Formula & Symmetry & Case & Functional & Remark & E$_{vac}$ − E$_{CBM}$ [eV] & observed \\
\hline
GeZrO4 & Cmmm & (100) surface, 9.9 Å film & DFT (PBE) & - & 6.97 & - \\
Pb$_{2}$TeS(110) & P4/mmm & film 6.3 angstroms in thickness & TPSS & - & 3.48 & - \\
InBAsP(100) & Pmn2$_{1}$ & film 7.4 angstroms in thickness & DFT (PBEsol) & - & 4.14 & - \\
ferroelectric lithium tantalate(11$\bar{2}$0) & R3c & film 7.7 angstroms in thickness & DFT (PBEsol) & - & 3.97 & - \\
GeSb$_{2}$Se$_{2}$Te$_{2}$ & R3m & free-standing 2D crystal, layer number N = 1 & rev-vdW-DF2 & doubtful & 4.94 & - \\
hexagonal yttria(0001) & P$\bar{3}$m1 & film 17.4 angstroms in thickness & DFT (LDA) & - & 2.53 & Y2O3 (Ia-3): electron affinity 1.84 eV \\
ScCl$_{3}$ (scandium(III) chloride) & R$\bar{3}$ & free-standing 2D crystal, layer number N = 1 & r2SCAN+D3(BJ) & - & 4.19 & - \\
ZrTiO4 & P21212 & (010) surface, 12.8 Å film & optB88-vdW & - & 4.21 & - \\
Ga5As2Sb3 & - & (100) film, about 8 Å thick ({110} on the underlying cubic axes), with N for the outermost As & DFT (PBEsol) & - & 3.99 & - \\
anticotunnite rubidium sulphide(010) & - & film 5.0 angstroms in thickness & DFT (PBEsol) & - & 0.96 & - \\
BiSb3S3Te3 & - & neutral S vacancy (next to 2 Bi and 1 Sb) in a sheet, 20-atom cell & WC & doubtful & 4.28 & - \\
α-cristobalite silicon dioxide(101) & - & film 8.0 angstroms in thickness & DFT (LDA) & - & 3.54 & SiO2 (amorphous): electron affinity 0.9 eV (298 K) \\
InGa2P2As & Imm2 & (100) surface, 4.0 Å film & HSE06@PBE & - & 3.34 & - \\
wurtzite cadmium telluride(10$\bar{1}$0) & - & film 15.8 angstroms in thickness & DFT (LDA) & - & 4.46 & CdTe (F-43m): electron affinity 4.28 eV (p-type) \\
rock-salt lithium chloride(001) & - & film 15.4 angstroms in thickness & DFT (PBEsol) & - & 1.10 & - \\
In3Al2GaS3Se3 & - & sheet & DFT (LDA) & doubtful & 3.78 & - \\
Al$_{2}$InAsSb$_{2}$(010) & Cm & film 4.4 angstroms in thickness & HSE06+D3(BJ) & - & 3.46 & - \\
2H-silicon(10$\bar{1}$0) & - & d$_{slab}$ = 10.0 Å, hydrogen termination & revTPSS & - & 3.85 & - \\
SnPtS2Se2 & P2/m & sheet, 1 layer & PBE0@PBE & - & 4.26 & - \\
GeTe (germanium monotelluride) & - & (11$\bar{2}$0)-cut slab, thickness ≈ 13 Å, Cd substituted for the outermost Ge & RPBE & - & 4.08 & - \\
1T-HfS2 & P-3m1 & sheet, 3 layers & r2SCAN+rVV10 & - & 5.23 & - \\
cubic CsO4Cl & F-43m & (110) surface, 5.7 Å film & PBE0@PBE & doubtful: the cells may differ in a second way, such as a distortion that only some of them made, so their differences needn't come from the stated change & 0.96 & - \\
WO$_{2}$F$_{2}$ (tungsten difluoride dioxide) & Pmc2$_{1}$ & free-standing 2D crystal, 2L & DFT (PBE) & - & 6.80 & - \\
Zn$_{4}$MgS$_{5}$(11$\bar{2}$0) & R3m & film 7.8 angstroms in thickness & HSEsol & - & 3.10 & - \\